Computed values

Calculations on an O vacancy with added 2 H near the interface of SiO2 on relaxed Si0.5Ge0.5(001) (0.0 Å into the amorphous SiO2 from interface 1) with HSE (remark: one site in one model; not checked against measurements) yield a binding energy (positive if bound) relative to 2 separate atoms of interstitial H 8.6 Å into the Si0.5Ge0.5 (Fermi level at the VBM of Si0.5Ge0.5) of 2.18 eV, a binding energy (positive if bound) relative to 2 separate atoms of interstitial H 8.6 Å into the Si0.5Ge0.5 (Fermi level at mid-gap of Si0.5Ge0.5) of 2.73 eV and a binding energy (positive if bound) relative to 2 separate atoms of interstitial H 8.6 Å into the Si0.5Ge0.5 (Fermi level at the CBM of Si0.5Ge0.5) of 1.80 eV.